Crystal	Symmetry	Case	Method	Remark	Result
Al(CH3)3Cl_ads on nickel (111)	-	-	rev-vdW-DF2	a bond is so stretched that an adsorbate may be little more than its pieces	sum of net atomic Bader charges over the adsorbate 0.04 e; adsorption-induced work function change at a coverage of one adsorbate per 0.85 nm² -0.68 eV; highest harmonic vibrational frequency of the adsorbate 3016 cm^-1
bilayer of GaSe-type In2SSe (S-In-In-Se from the bottom) on InSe in AbbA AccA stacking	-	sites lettered from the bottom, anions in capitals, strained to a common lattice	rev-vdW-DF2	not checked against measurements; sensitive to the choice of valence shells	relative stacking energy (reference: AbbA BaaB) 85.80 meV per unit cell; interlayer spacing d (between the facing atomic planes) 3.734 Å
amorphous In-Ga-Zn-O (In:Ga:Zn = 1:3:6)	-	O atom (neighbours Zn at 1.88 Å (which has 3 O), Ga at 1.94 Å (4 O), Zn at 2.04 Å (4 O), Zn at 2.22 Å (4 O); 2.75 Å from the defect) at an O vacancy (charge +2; the missing O was bonded to 4 Zn; nearest metals Zn at 2.1 Å, Zn at 2.6 Å, Zn at 2.8 Å, Zn at 2.9 Å and Ga at 3.5 Å)	r2SCAN ΔSCF	not checked against measurements; a learned potential made the glass; without the cell's charged background, about 0.2 eV higher per unit of positive charge	oxygen 1s core-level binding energy minus its mean value in the film without defects 0.91 eV
β-Ga2O3	C2/m	In on Ga's site next to a vacancy of Ga, charge -1, spin 1, on the Ga site with 4 O at a mean 1.84 Å and the Ga site with 6 O at a mean 2.00 Å, about Cs symmetry, nucleus: Ga with 6 O at 1.92 to 2.10 Å, 8.52 Å from the atom with the most spin, mean of 2 alike	HSE06	the isotropic part lacks core polarization	principal value of A(⁶⁹Ga) closest to zero -43.5 MHz; gallium-69 hyperfine parameter along the principal axis of second-strongest coupling -43.8 MHz; principal value of A(⁶⁹Ga) with the greatest magnitude -44.3 MHz
amorphous In-Ga-Zn-O (In:Ga:Zn = 10:1:1)	-	O atom (bonded to 3 In and 1 Zn; 2.58 Å from the defect) at an O vacancy with one H 2.1 Å away (charge -1; as H on metal; the missing O was bonded to 3 In and 1 Zn; the metals nearest to the vacant site are In at 1.6 Å, In at 1.8 Å, Zn at 2.4 Å, In at 2.8 Å and In at 3.5 Å)	HSE06 on r2SCAN geometries	such values missed their lab check; a learned potential made the glass; it may ionize in a larger cell; metals trap two of the electrons, and in HSE06 such forms are almost never as stable as charge +1	NQCC C_Q for ¹⁷O -2.97 MHz
SiH3CH3/CoSi2(111) (Si-terminated, Si precoverage 16.1 nm⁻²)	-	1.12 nm² cell	RPBE//rev-vdW-DF2	the same calculation in rev-vdW-DF2 missed its lab check on clean surfaces	adsorption energy (negative values indicate binding) 0.15 eV; adsorption energy relative to that on the clean surface (positive = destabilized) 0.01 eV
the gas-phase dissociative electron attachment e⁻ + TiH(iPr)3 → TiH(iPr)2⁻ (rearranged) + iPr	-	-	r2SCAN-D4//ωB97X-D3(BJ)	not checked against measurements	thermochemical onset at 0 K 1.81 eV
amorphous InGaZnO4 slab bearing 6.9 OH per square nanometer of surface	-	band of the Si-O stretch of O bonded to Ga and Si (mixed with the Si-O stretch of OH bonded to Si; one mode per cell) at the reacting site after the step O-Si(SiCl3)Cl2* + H2O → O-Si(SiCl3)Cl(OH)* + HCl (earlier: Si2Cl6 binds at O-H and loses Cl as HCl; SiCl3 = trichlorosilyl), 1.2 nm² cell	PBEsol	not checked against measurements; one small patch, and a learned potential made the glass; another conformer than in r2SCAN+rVV10; the product may have lower forms	infrared band strength per cell for out-of-plane polarisation 61 km/mol
fluorinated monoclinic HfO2(001) surface with 7.6 bridging F atoms per nm²	-	As atom (bonded to 3 H, and to Hf of the surface) of intact adsorbed AsH3, coverage 0.95 per nm²	r2SCAN on r2SCAN+rVV10 geometries	one of several forms of this termination; the surface is metastable, as it has a lower form	Q_Bader of As (ground state) 0.71 e; Q_Bader of As (final state, incl. core-hole charge) 0.52 e; core-hole-induced increase in the adsorbate's Bader electron count (overestimates CT) 0.17
Al1 Ir1	Pm-3m, #221	Br at an interstitial site, another low site, Br next to 2 Al and 4 Ir, 1.57 Å from the nearest ideal Al site	r²SCAN	the real crystal is probably full of vacancies, unlike this ideal one	nearest Br–Al separation 2.17 Å; nearest Br–Ir separation 2.26 Å
molybdenum-doped Zn2SnO4 (P4122) (Mo on 3.12% of Zn sites, 7.7 × 10²⁰ Mo atoms per cm³)	-	periodic array of neutral dopants, site beside 6 O, at the undoped r2SCAN lattice, no spin-orbit coupling	LAK on r2SCAN geometries	not checked against measurements	band velocity at the Fermi surface normalized to the undoped band's (corrected for the dopant array's band folding) 0.98; Bloch spectral weight of the unfolded band at the Fermi level EF 99 %; Mo-projected weight of the band at EF 0.6 %; contribution of the replaced host atom to the band at the Fermi surface before doping 0.6 %
MgZnO2:Ta (space group Pmc2₁) with Ta substituting 6.25% of Mg, [Ta_Mg] = 1.3×10²¹ cm⁻³	-	ordered alloy, periodic array of neutral dopants, at the undoped r2SCAN lattice, site symmetry 1, no spin-orbit coupling	HSE06 on r2SCAN geometries	this method missed its lab check; another form is close in energy, and other methods may prefer it	ΔEBM (pristine host, rigid-band model, equal electron density) 1.117 eV; m*_opt (undoped host, rigid bands, same electron concentration) 0.488 m_e; unscreened plasmon energy of the undoped host at matched electron density in the rigid-band approximation (RBA) 1.93 eV
gas-phase dissociative electron attachment e⁻ + MnCp(CO)2(N2) → MnCp(CO)(N2)⁻ + CO	-	-	PBE0-D3(BJ)//ωB97X-D3(BJ)	not checked against measurements; the double hybrid and the other functionals disagree	thermochemical onset at 0 K 0.83 eV
H interstitial near the a-Al2O3/β-Ga2O3(-201) interface	-	0.2 Å into the β-Ga2O3 from interface 1, bonded to 1 O at charge +1, bonded to 3 Al at charge -1	HISS	one site in one model; one charge is only metastable; its depth differs with its charge; the same calculation in HSE06 missed its lab check	defect transition energy (+1/0) measured upward from the top of the β-Ga2O3 valence band 7.00 eV
MoOF4(ads) → MoOF3(ads) + F(ads) on Mo(110) at a CH3 precoverage of 7.1 nm⁻²	-	1.12 nm² cell	optB88-vdW//rev-vdW-DF2	the same calculation in rev-vdW-DF2 missed its lab check on clean surfaces' barriers; the layer rearranges into a higher form than its reference, and a lower one may exist; the barrier may be too high, as the path starts above the reactants' lowest state	forward barrier Ea,fwd, referenced to the adsorbed reactant 0.39 eV
hydroxylated α-Al2O3(0001), with 15.3 bridging OH per nm²	-	ordered monolayer of the aminosilane C15H35NOSi (O-H* + R-SiMe2(NMe2) → O-SiMe2R* + HNMe2, R = 11-hydroxyundecyl)	rev-vdW-DF2	this kind of calculation missed its lab check	surface coverage that minimizes the energy per molecule (out of 2.04, 2.56 and 3.41) 2.04 molecules/nm²